Computed values

Al$_2$FeRh (103) surface (space group P4/mmm, No. 123) / GGA-PBEsol / γ$_{surf}$: 2.5 J m⁻²
MnNiO$_5$Pt (space group Cc, No. 9) / r2SCAN+U / calculated bandgap: 0.4 eV
La$_2$MgSe$_6$Zr (space group Pnnm, No. 58), non-spin-polarized / r²SCAN / theoretical density: 5.66 g/cm3 / cohesive energy (E$_{coh}$): 4.93 eV per atom
C$_2$GaMn$_2$Nb (space group P6$_3$/mmc, No. 194) / r²SCAN / theoretical density: 7.17 g/cm3 / E$_{hull}$ (compound itself excluded from the hull): 60 meV atom⁻¹ / cohesive energy (E$_{coh}$): 5.43 eV per atom / DOS at the Fermi level: 0.46 per eV per atom
Be$_3$Bi$_2$P$_4$ (space group P2$_1$2$_1$2, No. 18) / r2SCAN+rVV10 / magnetic moment per atom: 0.0 Bohr magnetons per atom
CrRhSn$_2$ (space group Amm2, No. 38) / r²SCAN / site magnetic moment (max.): 3.18 μ_B / saturation magnetization: 0.03 T / Fermi-level spin polarization magnitude: 4 %
CrIr2Ag (space group C2/m) / r²SCAN / site magnetic moment (max.): 2.79 μ_B / saturation magnetization: 0.04 T / Fermi-level spin polarization magnitude: 6 %
Y2Cr3Ge (space group C2) / r²SCAN / bulk modulus K: 71 GPa
MnTe$_2$ (111) surface (space group Fd$\bar{3}$m, No. 227) / r²SCAN / workfunction: 4.6 eV
HfMnZn$_2$ (space group P$\bar{6}$m2, No. 187) / r²SCAN / volume per atom: 16 Å3/atom
Cr$_3$SiV$_2$ (space group P2/m, No. 10) / r²SCAN / site magnetic moment (max.): 1.62 μ_B / saturation magnetization: 0.05 T / Fermi-level spin polarization magnitude: 5 % / ferromagnetic stabilization energy relative to the lowest competing magnetic order: -14 meV per magnetic atom
AgCo$_2$InTe$_6$ (space group P2$_1$, No. 4) / r2SCAN+rVV10 (remark: the magnetic order is undecided) / site magnetic moment (max.): 1.23 μ_B / saturation magnetization: 0.09 T / Fermi-level spin polarization magnitude: 100 % / ferromagnetic stabilization energy relative to the lowest competing magnetic order: 0.0 meV per magnetic atom
B$_2$Be$_3$C (space group Pnma, No. 62) / r²SCAN / calculated bandgap: 0.9 eV
Cu$_4$O$_{10}$Si$_3$ (space group I4$_1$/amd, No. 141) / r2SCAN+U / G: 43 GPa / Young's modulus (Y): 113 GPa
KScO2 (space group I-42d) / r²SCAN / bulk modulus K: 50 GPa
AcLi$_2$O$_6$V$_2$ (space group P4/mmm, No. 123) / r²SCAN / site magnetic moment (max.): 1.12 μ_B / saturation magnetization: 0.00 T / Fermi-level spin polarization magnitude: 0.00 % / ferromagnetic stabilization energy relative to the lowest competing magnetic order: -36 meV per magnetic atom